harmonic transition-state theory on rev-vdW-DF2 predicts that CH₃NH₂* dissociation to CH₂NH₂* and H* on C54-phase TiSi₂(131) with mixed Si/Ti termination (indexed with a < b < c) (remark: this method missed its lab check on barriers) has a base-10 logarithm of the forward reaction rate constant in s⁻¹ at 200 °C of 3.1, a base-10 logarithm of the forward reaction rate constant in s⁻¹ at 300 °C of 4.6, a base-10 logarithm of the forward reaction rate constant in s⁻¹ at 400 °C of 5.6, a log10 of the backward rate constant in site⁻¹ s⁻¹ at 300 °C and unit coverages of 8.0 and a log10 of the reactive uptake coefficient per gas-surface collision at T = 300 °C of 0.0.